Computed values

Q: What does DFT-r2SCAN give for a B–F defect pair (BSi–FO) in quartz (SiO2) in P3_221 (charge 0, C1 symmetry, local vibrational mode: the 2nd highest of 5) (remark: its lab check passed, but had no case like this)?
A: The isotopic shift Δν in the harmonic approximation (¹⁰B relative to ¹¹B at the B atom of the defect) is 36.2 cm-1.

Task: estimate the DFT-r2SCAN result for a C–Cl defect pair (C_{Si}–Cl_{i}) in diamond cubic Si (charge -1, Cs but nearly C3v symmetry, local vibrational mode: the highest of 3).
Answer: change in harmonic wavenumber when the defect's carbon-12 atom is replaced by carbon-13 -22.6 cm-1

Task: estimate the DFT-r2SCAN result for a Si–F defect pair (Si_{Hf}–F_{i}) in baddeleyite-type HfO2 (charge -1, C1 symmetry, local vibrational mode: the highest of 4, shared by the defect's Si and F) (remark: its lab check passed, but had no case like this).
Answer: harmonic vibrational frequency shift on substituting ³⁰Si for the defect's ²⁸Si -16.5 cm-1 and harmonic wavenumber shift Δν for ¹⁸O-for-¹⁶O substitution at one oxygen atom 1.60 Å from the defect's silicon -5.7 cm-1

Task: estimate the DFT-r2SCAN result for a C–H defect pair (C_{O}–H_{i}) in α-Al2O3 (charge -1, C1 symmetry, local vibrational mode: the 3rd highest of 4, an asymmetric Al-C-Al stretch) (remark: its lab check passed, but had no case like this).
Answer: change in harmonic wavenumber upon deuteration at the defect's H site -15.4 cm-1, ν(H)/ν(D) (harmonic, H → D at the defect) 1.015 and change in harmonic wavenumber when the defect's carbon-12 atom is replaced by carbon-13 -28.0 cm-1

Task: estimate the DFT-r2SCAN result for a vacancy–H defect pair (V_{Si}–H_{i}) in 4H-SiC (4H polytype, charge -3, Cs symmetry, local vibrational mode: the 2nd highest of 3 found about its light atoms, a bend or wag of H across its bond to C) (remark: further local modes may be missing).
Answer: harmonic wavenumber shift on replacing ¹²C with ¹³C at a neighboring site 1.10 Å from the defect H atom -8.1 cm-1

Task: estimate the DFT-r2SCAN result for a Li–N defect pair (LiZn–NO) in InGaZnO4 in P2/m (Ga and Zn ordered in rows, charge +3, C1 symmetry, local vibrational mode: the 3rd highest of 3 found about its light atoms, mainly a stretch of O-Li) (remark: its lab check passed, but had no case like this; further local modes may be missing; may lie within the host's longitudinal optical band).
Answer: isotope shift Δω of the harmonic mode frequency for the ⁶Li defect relative to the ⁷Li defect 35.0 cm-1 and harmonic wavenumber shift Δν for ¹⁸O-for-¹⁶O substitution at one oxygen atom 1.76 Å from the defect's lithium -8.0 cm-1

Task: estimate the DFT-r2SCAN result for a B–F defect pair (BGa–FN) in wurtzite GaN (charge +2, Cs symmetry, local vibrational mode: the highest of 9).
Answer: isotopic shift Δν in the harmonic approximation (¹⁰B relative to ¹¹B at the B atom of the defect) 31.2 cm-1